Calculated properties

the aqueous cleavage of the Si-N bond of Si(NH2)F2-N(SiH3)2 (a cluster model of silicon nitride) by F⁻ with NH4⁺ (3 further explicit waters, etchant at 1 mol/L, its parts already together, associative path) was studied in ωB97M-V/SMD//B3LYP-D4 (remark: this method missed its lab check; the vibrations don't confirm a saddle), where its Gibbs free energy of the first transition state (Si-F bond formation) relative to the separated reactants at 25 °C equals 30.4 kJ mol⁻¹.
a rutile cell of 16 TiO2 formula units with substitution of 1 In for Ti and 1 F for O (lowest-energy configuration found, relaxed to zero stress, space group Cm) was studied in LDA (remark: not checked against measurements), where its calculated energy gap equals 1.92 eV.
MoCl5/TiN(111) (Ti-terminated, clean) (molecular adsorption, coverage 1.08 nm⁻²) was studied in r2SCAN+rVV10 (remark: may include a change of the slab's magnetic state; the slab's magnetism is unchecked; the slab's magnetism is probably much exaggerated; at best metastable, as a reacted form is lower in r2SCAN+rVV10), where its shortest Mo_ads–Ti_surf bond distance equals 2.52 Å, its shortest Cl_ads–Ti_surf bond distance equals 2.44 Å and its largest Δr(Mo–Cl) upon adsorption equals 0.284 Å.
A Zn atom (neighbours O at 1.93, 1.99, 2.15 and 2.38 Å; H at 1.68 Å; nearest metal Zn at 2.62 Å; 1.68 Å from the defect) at an O vacancy holding two H (charge 0; as two H on metals; the missing O was bonded to 2 In and 2 Zn; nearest metals In at 2.1 Å, Zn at 2.2 Å, Zn at 2.4 Å, In at 2.8 Å and Zn at 3.0 Å) in amorphous indium-zinc oxide (1:2 In:Zn) was studied in r²SCAN (remark: not checked against measurements; a learned potential made the glass; includes a lasting rearrangement of the glass; with the core hole its sign may differ), where its ΔEB(Zn 1s, initial state) with respect to the pristine-film Zn average equals 0.50 eV and its change in the atom's initial-state Zn 1s binding energy on introducing the defect equals 0.47 eV.
A defect pair of O on the N site and B substituting for Si in sinoite (disilicon dinitride oxide) (charge +1, spin 1/2, about C1 symmetry, nucleus: O with 1 B at 1.35 Å and 1 Si at 1.66 Å, 2.47 Å from the atom with the most spin) was studied in HSE06, where its principal component of A(¹⁷O) with the smallest absolute value equals -2.06 MHz, its intermediate-magnitude principal value of the ¹⁷O hyperfine tensor equals -2.23 MHz, its largest-magnitude principal value of the ¹⁷O hyperfine tensor equals -20.7 MHz and its core contribution to the ¹⁷O Fermi contact term equals 4.87 MHz.
the oxygen vacancy after addition of 2 F in the near-interface region of Al2O3 (amorphous) on In2O3(001) (bixbyite) (in bixbyite In2O3, 4.7 Å from interface 1) was studied in HSE06 (remark: one site in one model; not checked against measurements), where its binding energy (positive if bound) relative to 2 separate atoms of interstitial F 7.2 Å into the bixbyite In2O3 (Fermi level at the VBM of bixbyite In2O3) equals 4.22 eV and its binding energy (positive if bound) relative to 2 separate atoms of interstitial F 7.2 Å into the bixbyite In2O3 (Fermi level at mid-gap of bixbyite In2O3) equals 4.22 eV.
Within HSE06, a defect pair of Sc substituting for Hf and Sc substituting for Hf in hafnium zirconate (space group Pc) (atomically ordered alloy, global-minimum geometry for each charge state q) (remark: the pair may not be bound; not checked against measurements) is found to have an algebraically smallest eigenvalue of Pij, the elastic dipole tensor, in the -2 charge state with EF at the valence-band edge (positive if the crystal expands) of -1.6 eV, an intermediate principal double-force moment of the defect (elastic dipole, positive = expansive), charge -2, Fermi level at the top of the valence band of 5.2 eV and a P_max(q = -2, EF = E_VBM), largest eigenvalue of the elastic dipole tensor (positive = expansion) of 6.0 eV.
A defect pair of Ge substituting for Zr and Ga substituting for Zr in monoclinic zirconium oxide (charge 0, spin 1/2, about C1 symmetry, nucleus: Ga with 4 O at 1.89 to 1.94 Å, part of the defect, 2.46 Å from the atom with the most spin) was studied in PBEsol on HSE06 geometries (remark: a lower, rearranged state exists; the isotropic part lacks core polarization), where its A_iso(⁶⁹Ga) equals -55.7 MHz and its b(⁶⁹Ga) (axial hf term, A∥ = a + 2b) equals -0.93 MHz.
Within PBEsol ΔSCF on r2SCAN+rVV10 geometries, a surface Ti atom (bonded to 5 O, and to F of the adsorbate; 1.7 Å below the adsorbate-free surface's top heavy atom; Ti-O 1.89 to 2.03 Å, Ti-adsorbate F 2.07 Å) beside intact adsorbed MoF6 on anatase TiO2(001) hydroxylated to 4.7 terminal OH groups/nm² (coverage 0.78 × 10¹⁴ cm⁻²) (remark: its lab check passed, but had no case like this; the real surface's full reconstruction is left out; at best metastable, as a reacted form is lower; less sure for a transition metal in a compound) is found to have a ΔEB(Ti 2p3/2) relative to the substrate line of 0.28 eV.
a near-interface As vacancy at Al2O3 on As-terminated In0.5Ga0.5As(001) (9.7 Å into the In0.5Ga0.5As from interface 1, the upper As-terminated (001) face of In0.5Ga0.5As against Al2O3, site bonded to 2 Ga + 2 In) was studied in HSE06 (remark: one site in one model; one charge is only metastable; the defect moves or rebonds away from this site; not converged with the cell's size; this method missed its lab check), where its (-1/-3) charge transition level above the VBM of In0.5Ga0.5As equals 1.00 eV, its EC − Et (-1/-3, In0.5Ga0.5As) equals -0.48 eV, its Et − Ev (-1/-3), a-Al2O3 equals 5.06 eV, its Ec − E(-1/-3), amorphous Al2O3 equals 0.38 eV, its (-2/-3) charge transition level above the VBM of In0.5Ga0.5As equals 0.86 eV and its EC − Et (-2/-3, In0.5Ga0.5As) equals -0.34 eV.
Within RPBE//r2SCAN+rVV10, the reaction OH* + tBuOH → OtBu* + H2O (surface group's replacement) on α-cristobalite SiO2(101) with 4.9 single silanols per nm² (1.63 nm² cell) (remark: not checked against measurements) is found to have an adsorption energy E_ads of the reactant (negative = exothermic) of -0.34 eV, a ΔE_rxn (separated reactants → separated products) of 0.25 eV, a reaction energy from separated reactants to separated products at the most favorable site found of 0.33 eV, a ΔE (separated reactants → adsorbed products, before desorption) of 0.06 eV and a volatile by-product desorption energy of 0.20 eV.
Within r²SCAN, BP (F-43m) at a substitutional Te doping level of 6.7×10²⁰ cm⁻³ (P-site dopant fraction x = 1.56%) (neutral dopants in a periodic supercell, undoped r2SCAN lattice parameters) (remark: not checked against measurements) is found to have a shift of the Fermi level relative to the conduction band edge due to spin-orbit coupling (rigid-band undoped host, same electron count) of 0.000 eV.